First-principles data

With r2SCAN+U, we obtain for CrBiGeO6 [No. 102] an electron mass (in the ab plane) of 0.32 m_e and an electron mass (along c) of 0.38 m_e.
With r2SCAN+rVV10, we obtain for Fr3Ge2Cl7 [No. 139] an electron mass (in the ab plane) of 0.21 m_e and an electron mass (along c) of 13 m_e.
Calculations on AlHTe [No. 1] with r2SCAN+rVV10 yield an electron mass (at 2° from a) of 0.39 m_e, an electron mass (at 2° from the normal to the ac plane) of 0.47 m_e and an electron mass (along c) of 4.6 m_e.
Calculations on AgInO5S [No. 15] with DFT-r2SCAN yield an electron mass (along b) of 0.38 m_e, an electron mass (along c) of 0.39 m_e and an electron mass (normal to the bc plane) of 0.53 m_e.